First-principles data

Crystal, Theory, Remark, κAF(100 K) [W m-1 K-1], κAF(150 K) [W m-1 K-1], κAF(200 K) [W m-1 K-1], κAF(250 K) [W m-1 K-1], κAF(400 K) [W m-1 K-1], κAF(500 K) [W m-1 K-1]
a-Si0.83Sr0.17OxNy (N/(N+O) = 0.67), r2SCAN+rVV10, a learned potential made the glass; this method failed its lab check; its conductivities tend to be low, 0.369, 0.564, 0.712, 0.822, 1.02, 1.09